Relaxed structures from a DFT study of these cases:
- F on N's site with added H near the interface of SiO2 on the polar faces of GaN
- F on N's site near the interface of SiO2 on the polar faces of GaN

They can include metastable forms and reference structures, such as a clean host or a free molecule. Learned potentials proposed many of the starting structures, and made any amorphous part.

A periodic cell (FGa79H7N74O73Si33, charge +3), relaxed in HSE06:
267
Lattice="11.4786 0 0 -0.4415 11.4701 0 0.483 -0.349 25.1699" pbc="T T T"
N 8.514 7.297 0.413
N 2.347 8.865 0.423
N 4.625 11.149 0.616
N 9.473 4.193 0.658
Ga 8.018 5.449 0.65
N 0.164 6.495 0.696
N 5.442 8.054 0.669
N 1.952 0.5 0.837
N 7.242 1.96 0.846
N 3.248 5.775 0.774
N 10.757 9.608 0.801
N 7.754 10.404 0.828
N 10.364 1.222 0.875
N 4.141 2.751 0.937
N 1.074 3.494 0.866
Ga 10.32 7.775 1.209
Ga 4.099 9.389 1.218
N 6.359 5.022 1.303
Ga 1.902 7.107 1.284
Ga 7.222 8.599 1.3
Ga 1.081 10.124 1.299
Ga 6.785 0.145 1.394
Ga 3.76 0.912 1.384
Ga 9.021 2.446 1.42
Ga 11.198 4.771 1.368
Ga 4.968 6.337 1.419
Ga 0.612 1.727 1.497
Ga 5.904 3.17 1.461
Ga 2.812 4.025 1.487
Ga 9.497 10.922 1.478
N 10.316 7.817 3.202
N 4.127 9.353 3.228
N 11.224 4.746 3.311
Ga 6.402 5.04 3.32
N 1.927 7.076 3.27
N 7.21 8.585 3.25
N 1.069 10.105 3.268
N 6.784 0.158 3.35
N 3.715 0.93 3.352
N 0.618 1.702 3.42
N 8.988 2.435 3.362
N 5.899 3.183 3.422
N 2.822 4.008 3.407
N 4.98 6.338 3.374
N 9.454 10.865 3.405
N 8.142 5.534 3.787
Ga 9.511 4.178 3.941
Ga 0.154 6.553 3.912
Ga 8.581 7.411 3.899
Ga 2.384 8.848 3.94
Ga 10.797 9.579 3.939
Ga 1.948 0.403 3.973
Ga 10.332 1.176 4.029
Ga 7.223 1.932 4.021
Ga 4.134 2.711 4.032
Ga 1.06 3.486 4.018
Ga 3.241 5.804 3.994
Ga 5.446 8.101 3.96
Ga 7.668 10.36 3.973
Ga 4.575 11.111 3.972
Ga 8.131 5.542 5.773
N 1.92 0.403 5.928
N 1.041 3.477 5.95
N 9.475 4.195 5.92
N 3.255 5.782 5.942
N 0.146 6.538 5.89
N 8.561 7.397 5.894
N 5.456 8.077 5.934
N 2.378 8.848 5.907
N 10.785 9.579 5.899
N 7.656 10.347 5.934
N 4.571 11.112 5.938
N 10.311 1.173 5.979
N 7.202 1.938 5.964
N 4.114 2.716 5.985
N 6.404 5.04 6.398
Ga 1.918 7.066 6.525
Ga 9.442 10.828 6.549
Ga 6.778 0.143 6.584
Ga 3.669 0.903 6.572
Ga 0.618 1.686 6.582
Ga 8.969 2.455 6.56
Ga 5.872 3.171 6.616
Ga 2.78 4.008 6.595
Ga 11.196 4.746 6.554
Ga 4.963 6.339 6.63
Ga 10.31 7.822 6.553
Ga 7.214 8.575 6.598
Ga 4.131 9.341 6.598
Ga 1.043 10.103 6.586
H 6.706 5.116 7.365
N 6.769 0.152 8.544
N 3.643 0.893 8.523
N 0.611 1.676 8.541
N 8.912 2.458 8.49
N 2.729 4.017 8.537
N 11.156 4.728 8.501
N 1.917 7.063 8.455
N 10.271 7.803 8.511
N 9.44 10.805 8.504
N 5.838 3.219 8.582
N 4.977 6.288 8.617
N 7.195 8.551 8.567
N 4.141 9.317 8.57
N 1.026 10.098 8.565
F 8.076 5.534 8.811
Ga 10.284 1.152 9.04
Ga 0.162 6.535 9.05
Ga 4.016 2.689 9.117
Ga 7.165 1.942 9.202
Ga 1 3.451 9.234
Ga 9.522 4.089 9.22
Ga 3.159 5.795 9.23
Ga 2.345 8.81 9.173
Ga 10.771 9.564 9.241
Ga 7.676 10.37 9.193
Ga 4.549 11.133 9.157
Ga 1.907 0.396 9.259
Ga 8.571 7.48 9.309
Ga 5.455 8.045 9.28
Ga 5.924 4.892 9.492
N 10.226 1.187 10.911
N 0.217 6.523 10.906
N 3.985 2.758 10.992
N 7.121 1.956 11.134
N 9.355 4.204 11.097
N 3.221 5.766 11.145
N 2.377 8.802 11.113
N 7.742 10.363 11.13
N 4.53 11.156 11.126
N 0.888 3.427 11.246
N 8.51 7.271 11.21
N 1.921 0.407 11.303
N 5.475 8.057 11.28
N 10.781 9.483 11.266
N 6.18 4.939 11.373
Ga 4.12 9.357 11.533
Ga 6.796 0.148 11.73
Ga 8.918 2.4 11.718
Ga 11.116 4.851 11.669
Ga 10.361 7.594 11.75
Ga 9.535 10.909 11.713
Ga 3.735 1.037 11.783
Ga 0.423 1.562 11.753
Ga 5.704 3.069 11.845
Ga 2.71 3.995 11.837
Ga 8.015 5.448 11.802
Ga 1.888 7.012 11.827
Ga 7.257 8.63 11.932
Ga 1.087 10.034 11.938
Ga 4.874 6.296 12.063
O 10.6 6.052 13.087
O 10.956 0.344 13.195
O 4.852 2 13.24
H 1.653 6.924 13.334
H 2.735 3.929 13.361
O 6.193 11.254 13.45
O 8.932 1.979 13.464
O 8.177 5.27 13.572
O 7.436 8.918 13.704
O 1.431 9.727 13.666
O 4.77 6.407 13.859
Si 9.818 0.918 14.287
Si 9.583 5.56 14.286
Si 7.076 10.331 14.424
O 8.496 11.103 14.741
Si 4.918 2.383 14.855
O 6.01 3.6 14.892
O 3.542 10.58 14.908
O 10.137 4.228 14.972
O 3.067 8.035 14.974
Si 2.34 9.474 14.959
Si 3.87 6.654 15.185
O 3.46 2.862 15.337
O 2.787 5.437 15.32
O 9.574 6.807 15.302
O 10.566 1.661 15.499
O 5.396 1.144 15.748
O 0.949 3.475 15.715
O 6.09 10.2 15.706
Si 2.461 3.983 15.946
Si 4.712 11.02 15.949
Si 10.865 3.186 15.971
O 7.309 5.819 16.026
Si 6.727 4.292 16.181
O 1.474 9.625 16.292
Si 8.454 6.916 16.452
O 4.712 6.757 16.597
O 7.865 3.286 16.712
O 8.114 8.486 16.668
O 10.419 9.831 16.809
O 5.576 4.414 17.315
O 4.189 10.719 17.441
O 10.301 3.329 17.494
O 2.628 4.076 17.521
Si 0.406 9.555 17.47
Si 8.953 9.627 17.471
O 8.035 10.944 17.666
Si 5.215 5.893 17.894
O 9.052 6.426 17.87
Si 8.769 3.171 18.058
O 0.465 8.103 18.208
O 0.786 10.718 18.538
O 6.549 6.385 18.716
O 8.505 1.785 18.822
Si 2.695 4.832 18.922
Si 4.798 -0.212 18.951
Si 7.923 0.288 18.967
O 4.026 5.759 18.974
O 9.336 9.188 18.989
O 6.33 0.269 19.115
O 3.876 1.116 19.144
O 8.302 4.317 19.119
Si 8.081 5.924 19.062
O 1.405 5.769 19.166
Si 0.939 7.274 19.514
Si 1.097 -0.197 20.049
O 2.803 3.611 19.956
O 3.949 10.04 19.96
O 1.529 1.352 20.202
Si 3.002 2.032 20.159
O 2.201 8.035 20.168
Si 9.35 10.093 20.335
O 8.054 11.046 20.316
O 8.552 6.566 20.462
O 10.608 11.081 20.519
O 11.188 7.132 20.584
Si 2.807 9.348 20.884
O 1.616 10.434 21.045
Si 9.736 7.359 21.223
O 9.403 8.925 21.438
O 3.836 2.037 21.543
O 5.248 -0.15 22.301
O 3.216 8.857 22.398
Si 4.78 1.335 22.592
O 9.653 6.785 22.777
O 6.148 2.146 22.973
Ga 6.661 3.781 23.374
O 5.692 8.939 23.413
O 9.875 2.225 23.517
O 11.064 4.662 23.472
O 1.148 7.646 23.537
O 2.424 4.971 23.609
O 1.209 1.219 23.735
O 7.057 6.58 23.652
O 4.384 6.796 23.745
Si 2.316 8.711 23.741
O 7.752 -0.173 23.826
O 8.259 8.759 23.757
Ga 5.593 10.674 23.777
O 9.913 10.694 23.803
O 3.793 1.086 23.918
O 5.065 4.336 23.878
O 8.331 4.303 23.88
Ga 0.86 5.885 23.904
Si 8.568 7.217 23.863
O 1.739 10.232 23.865
Si 9.925 3.718 24.018
Ga 10.951 0.893 24.064
Si 5.78 7.54 24.071
Si 2.405 0.311 24.247
Si 3.854 5.332 24.176
Si 8.443 10.266 24.232
H 7.735 1.496 24.997
H 1.599 3.089 25.015
H 11.185 9.384 24.957
H 4.578 2.408 25.092

A periodic cell (FGa79H7N74O73Si33, charge +3), relaxed in HSE06:
267
Lattice="11.4786 0 0 -0.4415 11.4701 0 0.483 -0.349 25.1699" pbc="T T T"
N 2.32 8.867 0.446
N 8.473 7.218 0.522
N 4.612 11.134 0.607
N 9.401 4.199 0.726
N 3.242 5.753 0.718
N 0.141 6.497 0.722
N 5.426 8.036 0.686
N 6.264 4.901 0.766
N 10.727 9.582 0.831
N 1.907 0.475 0.865
N 10.335 1.202 0.913
N 7.214 1.942 0.904
N 1.035 3.483 0.854
N 7.738 10.376 0.862
N 4.129 2.74 0.976
Ga 8.03 5.449 1.244
Ga 1.903 7.084 1.243
Ga 10.277 7.754 1.222
Ga 4.09 9.373 1.197
Ga 3.738 0.899 1.331
Ga 11.152 4.755 1.336
Ga 5.012 6.231 1.348
Ga 7.211 8.572 1.298
Ga 1.048 10.106 1.304
Ga 6.771 0.13 1.37
Ga 8.996 2.437 1.416
Ga 2.786 4.017 1.423
Ga 0.582 1.719 1.489
Ga 5.897 3.198 1.511
Ga 9.474 10.907 1.482
N 1.925 7.067 3.247
N 10.283 7.798 3.237
N 4.115 9.337 3.222
N 3.701 0.907 3.337
N 11.184 4.737 3.316
N 8.084 5.511 3.295
N 5.003 6.284 3.308
N 7.205 8.562 3.276
N 1.046 10.088 3.283
N 6.772 0.14 3.353
N 0.604 1.695 3.425
N 8.974 2.439 3.391
N 5.891 3.201 3.441
N 2.795 3.997 3.374
N 9.438 10.86 3.421
Ga 1.936 0.394 3.941
Ga 9.425 4.228 3.892
Ga 6.306 5.008 3.915
Ga 3.237 5.793 3.924
Ga 0.152 6.54 3.859
Ga 8.537 7.31 3.865
Ga 5.432 8.074 3.898
Ga 2.374 8.836 3.907
Ga 10.77 9.566 3.918
Ga 7.657 10.339 3.948
Ga 4.566 11.096 3.941
Ga 10.316 1.177 4.007
Ga 7.213 1.912 3.994
Ga 4.105 2.691 3.978
Ga 1.033 3.485 3.977
N 1.921 0.4 5.916
N 1.034 3.473 5.931
N 9.42 4.231 5.904
N 6.32 5.016 5.926
N 3.27 5.783 5.892
N 0.163 6.532 5.856
N 8.542 7.315 5.896
N 5.454 8.066 5.902
N 2.381 8.845 5.89
N 10.773 9.579 5.89
N 7.661 10.338 5.932
N 4.575 11.102 5.93
N 10.314 1.169 5.981
N 7.204 1.932 5.957
N 4.116 2.709 5.951
Ga 8.098 5.518 6.197
Ga 3.68 0.906 6.52
Ga 0.622 1.682 6.546
Ga 8.969 2.439 6.52
Ga 5.887 3.223 6.532
Ga 2.794 4.012 6.518
Ga 11.195 4.752 6.481
Ga 1.941 7.056 6.467
Ga 10.332 7.811 6.476
Ga 7.201 8.575 6.54
Ga 1.043 10.098 6.536
Ga 9.438 10.826 6.534
Ga 6.78 0.14 6.553
Ga 5.013 6.302 6.553
Ga 4.137 9.329 6.558
N 11.174 4.734 8.444
N 1.957 7.061 8.408
N 10.328 7.802 8.439
N 6.791 0.153 8.532
N 3.671 0.912 8.489
N 0.63 1.684 8.54
N 8.949 2.434 8.477
N 5.884 3.247 8.51
N 2.78 4.04 8.475
N 7.224 8.551 8.545
N 1.037 10.103 8.527
N 9.444 10.798 8.514
F 8.13 5.512 8.592
N 5.042 6.308 8.555
N 4.161 9.325 8.565
Ga 10.308 1.13 9.04
Ga 0.207 6.531 8.987
Ga 7.184 1.95 9.146
Ga 4.059 2.713 9.05
Ga 1.054 3.492 9.125
Ga 8.629 7.462 9.149
Ga 2.349 8.812 9.111
Ga 4.57 11.151 9.111
Ga 1.946 0.389 9.183
Ga 9.589 4.044 9.193
Ga 3.219 5.812 9.162
Ga 5.487 8.065 9.249
Ga 10.79 9.562 9.203
Ga 7.678 10.364 9.199
Ga 6.001 4.918 9.379
N 0.283 6.504 10.848
N 4.022 2.785 10.94
N 10.298 1.153 10.954
N 8.691 7.078 11.022
N 7.147 2.003 11.101
N 0.965 3.495 11.144
N 9.423 4.149 11.076
N 3.291 5.806 11.085
N 2.329 8.823 11.059
N 7.709 10.406 11.148
N 4.537 11.199 11.094
N 10.779 9.458 11.221
N 1.952 0.412 11.275
N 6.224 4.975 11.292
N 5.449 8.13 11.306
H 8.039 7.751 11.395
Ga 0.545 1.667 11.49
Ga 4.034 9.414 11.454
Ga 11.165 4.863 11.629
Ga 6.769 0.258 11.745
Ga 3.75 1.077 11.738
Ga 8.967 2.358 11.718
Ga 10.469 7.583 11.708
Ga 5.724 3.121 11.789
Ga 2.772 4.047 11.775
Ga 8.062 5.352 11.755
Ga 1.939 7.019 11.775
Ga 9.518 10.852 11.757
Ga 1.055 10.046 11.93
Ga 4.916 6.323 12.044
Ga 6.765 9.14 12.289
O 10.638 6.078 13.045
O 4.929 1.995 13.198
H 2.784 3.964 13.3
H 1.709 6.914 13.283
O 6.104 10.747 13.301
O 10.659 -0.038 13.352
O 8.773 1.813 13.418
O 8.207 5.332 13.524
O 1.439 9.698 13.64
O 4.786 6.424 13.838
O 7.52 8.824 13.903
Si 9.668 0.811 14.331
Si 9.617 5.58 14.254
Si 7 10.204 14.636
Si 4.947 2.402 14.825
O 6.046 3.608 14.862
O 10.162 4.204 14.859
O 3.097 8.057 14.958
Si 2.299 9.465 14.975
O 3.426 10.646 14.989
O 8.191 11.217 14.995
Si 3.886 6.663 15.178
O 3.489 2.88 15.301
O 2.805 5.439 15.306
O 9.625 6.791 15.305
O 10.536 1.654 15.391
O 5.425 1.131 15.68
O 0.966 3.45 15.652
O 5.897 10.123 15.79
Si 10.873 3.163 15.891
Si 2.468 3.983 15.939
O 7.359 5.811 16.002
Si 4.589 11.063 16.038
Si 6.756 4.294 16.169
O 1.42 9.558 16.297
Si 8.492 6.915 16.453
O 4.746 6.761 16.574
O 7.876 3.267 16.688
O 8.146 8.494 16.655
O 10.42 9.871 16.889
O 5.587 4.417 17.278
O 10.315 3.317 17.412
O 2.599 4.073 17.516
Si 0.417 9.597 17.539
Si 8.958 9.614 17.536
O 4.091 10.87 17.54
O 8.008 10.903 17.718
Si 5.236 5.89 17.884
O 9.08 6.446 17.874
Si 8.799 3.16 18.032
O 0.477 8.174 18.321
O 0.841 10.806 18.542
O 6.58 6.37 18.694
O 8.553 1.773 18.796
Si 2.692 4.835 18.928
O 4.031 5.755 18.936
Si 7.951 0.29 19.015
O 9.317 9.159 19.044
Si 4.814 -0.155 19.079
O 8.351 4.32 19.076
Si 8.116 5.925 19.075
O 6.361 0.278 19.151
O 1.415 5.795 19.16
O 3.946 1.179 19.355
Si 0.961 7.286 19.59
O 2.8 3.642 19.985
O 3.984 10.047 20.027
Si 1.136 -0.162 20.087
O 2.254 8.007 20.236
O 1.594 1.367 20.352
Si 3.054 2.099 20.351
Si 9.373 10.081 20.386
O 8.093 11.06 20.359
O 8.587 6.573 20.465
O 10.637 11.074 20.506
O 11.212 7.125 20.656
Si 2.829 9.346 20.934
O 1.617 10.406 21.051
Si 9.748 7.343 21.294
O 9.424 8.921 21.494
O 3.897 2.224 21.725
O 5.369 0.09 22.32
O 3.233 8.926 22.459
Si 4.825 1.507 22.814
O 9.658 6.747 22.827
O 5.735 8.979 23.407
O 4.956 4.521 23.498
O 1.128 7.657 23.54
O 6.032 2.268 23.597
O 11.085 4.591 23.57
O 2.351 5.048 23.57
O 9.784 2.235 23.656
O 8.386 4.44 23.68
O 6.979 6.571 23.663
Ga 5.622 10.723 23.741
O 7.806 -0.237 23.832
O 1.143 1.198 23.761
O 4.278 6.941 23.819
Si 2.302 8.705 23.777
Ga 0.787 5.903 23.909
Si 8.534 7.047 23.94
O 8.318 8.635 23.873
O 1.66 10.203 23.899
O 9.927 10.651 23.852
O 3.729 1.018 23.982
Ga 6.621 4.023 23.952
Ga 10.875 0.895 24.088
Si 9.811 3.776 24.059
Si 3.798 5.405 24.081
Si 5.747 7.578 24.077
Si 2.333 0.281 24.27
Si 8.46 10.173 24.255
H 7.668 1.558 25.049
H 1.531 3.072 25.001
H 11.156 9.362 24.986
H 4.703 2.41 25.13

A periodic cell (FGa79H7N74O73Si33, charge +2, net moment 1 μB), relaxed in HSE06:
267
Lattice="11.4786 0 0 -0.4415 11.4701 0 0.483 -0.349 25.1699" pbc="T T T"
N 2.314 8.843 0.43
N 8.473 7.197 0.497
N 4.602 11.098 0.58
N 9.403 4.178 0.692
N 3.232 5.736 0.692
N 0.135 6.476 0.691
N 5.421 8.012 0.662
N 1.895 0.45 0.838
N 1.023 3.456 0.818
N 6.258 4.87 0.778
N 10.723 9.557 0.81
N 7.741 10.343 0.843
N 10.335 1.17 0.879
N 7.197 1.922 0.92
N 4.131 2.715 0.988
Ga 8.038 5.43 1.22
Ga 1.889 7.063 1.237
Ga 10.274 7.731 1.214
Ga 4.08 9.339 1.192
Ga 6.765 0.087 1.335
Ga 3.726 0.86 1.298
Ga 11.15 4.738 1.32
Ga 4.997 6.216 1.329
Ga 7.207 8.542 1.288
Ga 1.039 10.08 1.295
Ga 9.005 2.414 1.373
Ga 2.767 4.001 1.386
Ga 0.577 1.695 1.472
Ga 5.891 3.181 1.549
Ga 9.473 10.879 1.473
N 8.092 5.496 3.243
N 1.907 7.043 3.236
N 10.276 7.775 3.216
N 4.098 9.311 3.208
N 6.758 0.082 3.308
N 3.677 0.857 3.294
N 8.992 2.415 3.336
N 2.758 3.99 3.329
N 11.174 4.724 3.286
N 4.976 6.273 3.282
N 7.191 8.527 3.254
N 1.03 10.058 3.268
N 0.603 1.672 3.402
N 9.43 10.833 3.406
N 5.875 3.177 3.535
Ga 1.914 0.355 3.943
Ga 7.274 1.818 3.906
Ga 3.991 2.641 3.899
Ga 9.421 4.209 3.877
Ga 6.325 5.064 3.863
Ga 3.215 5.773 3.929
Ga 0.134 6.521 3.878
Ga 8.536 7.292 3.868
Ga 5.416 8.058 3.906
Ga 2.356 8.809 3.914
Ga 10.759 9.532 3.929
Ga 7.65 10.295 3.946
Ga 4.549 11.066 3.936
Ga 10.32 1.149 3.999
Ga 1.004 3.469 3.972
N 9.421 4.203 5.842
N 1.906 0.372 5.905
N 7.224 1.871 5.875
N 4.042 2.672 5.887
Ga 5.854 3.154 5.857
N 1.017 3.455 5.91
N 6.318 5.005 5.889
N 3.246 5.756 5.886
N 0.132 6.517 5.868
N 8.521 7.297 5.852
N 5.434 8.033 5.893
N 2.361 8.822 5.884
N 10.757 9.547 5.892
N 7.642 10.314 5.914
N 4.556 11.085 5.909
N 10.302 1.152 5.954
Ga 8.116 5.497 6.253
Ga 3.657 0.874 6.546
Ga 8.964 2.435 6.503
Ga 2.759 3.999 6.547
Ga 11.181 4.726 6.507
Ga 1.914 7.037 6.497
Ga 10.285 7.79 6.531
Ga 9.425 10.807 6.529
Ga 6.759 0.111 6.558
Ga 0.612 1.665 6.551
Ga 4.984 6.269 6.588
Ga 7.189 8.544 6.552
Ga 4.118 9.305 6.566
Ga 1.025 10.075 6.564
H 6.027 3.723 7.809
F 8.448 5.53 8.215
N 8.922 2.456 8.436
N 1.914 7.054 8.428
N 6.766 0.176 8.516
N 3.658 0.926 8.496
N 0.616 1.671 8.512
N 2.737 4.018 8.49
N 11.182 4.708 8.459
N 10.243 7.801 8.497
N 7.187 8.563 8.526
N 4.134 9.33 8.542
N 1.022 10.099 8.542
N 9.436 10.804 8.484
N 4.967 6.285 8.555
N 5.881 3.343 8.736
Ga 10.289 1.149 9.007
Ga 0.153 6.529 9.013
Ga 4.033 2.738 9.097
Ga 2.338 8.805 9.141
Ga 4.547 11.146 9.131
Ga 1.917 0.4 9.231
Ga 7.19 1.96 9.178
Ga 1.013 3.448 9.197
Ga 9.536 4.088 9.177
Ga 3.184 5.789 9.198
Ga 5.448 8.041 9.232
Ga 10.765 9.556 9.219
Ga 7.67 10.373 9.166
Ga 8.522 7.443 9.3
Ga 6.151 5.122 9.571
N 10.219 1.203 10.879
N 0.21 6.532 10.873
N 3.985 2.764 10.973
N 7.114 1.972 11.11
N 9.34 4.233 11.054
N 3.217 5.779 11.121
N 2.369 8.815 11.083
N 7.736 10.377 11.108
N 4.529 11.166 11.106
N 0.886 3.438 11.212
N 8.514 7.291 11.221
N 1.922 0.418 11.274
N 5.47 8.062 11.25
N 10.788 9.499 11.254
N 6.145 4.962 11.501
Ga 4.116 9.362 11.492
Ga 11.11 4.864 11.637
Ga 6.792 0.165 11.713
Ga 0.422 1.575 11.72
Ga 8.911 2.422 11.687
Ga 10.366 7.609 11.729
Ga 9.533 10.923 11.685
Ga 3.734 1.051 11.761
Ga 5.694 3.1 11.843
Ga 2.71 4.008 11.815
Ga 7.997 5.469 11.818
Ga 1.884 7.023 11.791
Ga 7.245 8.648 11.921
Ga 1.097 10.05 11.93
Ga 4.851 6.315 12.092
O 10.633 6.063 13.073
O 10.968 0.373 13.164
O 4.851 2.031 13.244
H 2.719 3.949 13.343
H 1.664 6.98 13.304
O 6.647 -0.163 13.443
O 8.965 2.03 13.439
O 8.226 5.278 13.581
O 7.416 8.962 13.695
O 1.507 9.799 13.66
O 4.734 6.509 13.88
Si 9.839 0.957 14.262
Si 9.627 5.585 14.287
Si 7.082 10.38 14.419
O 8.514 11.143 14.713
Si 4.943 2.423 14.857
O 6.04 3.637 14.897
O 10.188 4.263 14.985
Si 2.356 9.534 14.995
O 3.581 10.609 14.978
O 3.016 8.067 15.057
Si 3.86 6.706 15.228
O 9.611 6.837 15.301
O 3.493 2.904 15.358
O 2.805 5.466 15.362
O 10.593 1.69 15.476
O 0.988 3.486 15.746
O 6.126 10.264 15.726
O 5.429 1.194 15.76
Si 10.9 3.206 15.978
Si 2.492 4.01 15.99
O 7.351 5.851 16.033
Si 4.748 11.076 16.007
Si 6.759 4.327 16.189
O 1.475 9.731 16.312
Si 8.501 6.943 16.466
O 4.738 6.804 16.617
O 7.891 3.315 16.726
O 8.172 8.515 16.697
O 10.457 9.888 16.875
O 5.603 4.457 17.315
O 10.332 3.344 17.497
Si 0.452 9.643 17.531
Si 8.994 9.65 17.529
O 4.243 10.819 17.514
O 2.651 4.098 17.567
O 8.068 10.96 17.717
Si 5.251 5.933 17.909
O 9.098 6.447 17.88
Si 8.802 3.201 18.072
O 0.541 8.195 18.279
O 0.838 10.825 18.581
O 6.594 6.422 18.716
O 8.56 1.814 18.839
Si 4.865 -0.159 19.047
Si 7.987 0.32 19.023
Si 2.736 4.864 18.968
O 4.065 5.797 18.988
O 9.382 9.215 19.044
O 8.343 4.352 19.123
Si 8.124 5.957 19.083
O 6.4 0.3 19.189
O 1.449 5.816 19.195
O 3.963 1.165 19.311
Si 0.987 7.319 19.572
O 2.859 3.661 20.017
O 4.018 10.057 20.016
Si 1.165 -0.13 20.115
O 2.262 8.05 20.238
O 1.627 1.402 20.349
Si 3.102 2.103 20.325
Si 9.416 10.116 20.397
O 8.133 11.088 20.367
O 8.596 6.617 20.469
O 11.225 7.167 20.627
O 10.676 11.107 20.574
Si 2.862 9.377 20.932
O 1.673 10.459 21.074
Si 9.768 7.373 21.284
O 9.448 8.946 21.499
O 3.952 2.2 21.7
O 5.375 0.06 22.323
O 3.255 8.933 22.459
Si 4.837 1.478 22.813
O 9.679 6.75 22.813
O 5.753 8.943 23.37
O 4.956 4.489 23.498
O 11.08 4.573 23.532
O 2.35 5.024 23.543
O 1.145 7.631 23.505
O 6.036 2.236 23.618
O 9.784 2.212 23.632
O 6.986 6.54 23.649
O 1.141 1.174 23.725
O 8.381 4.414 23.664
Ga 5.618 10.678 23.733
O 7.797 -0.258 23.841
O 4.284 6.915 23.788
O 8.308 8.614 23.848
Si 2.306 8.687 23.76
O 9.921 10.626 23.823
Ga 0.785 5.883 23.884
Si 8.541 7.031 23.919
O 1.647 10.178 23.882
O 3.722 1.004 23.97
Si 9.813 3.755 24.032
Ga 6.621 3.995 23.954
Ga 10.874 0.867 24.057
Si 3.794 5.384 24.059
Si 5.752 7.549 24.053
Si 2.324 0.257 24.245
Si 8.458 10.149 24.239
H 1.509 3.042 24.966
H 11.153 9.338 24.966
H 7.611 1.562 25.065
H 4.746 2.391 25.145
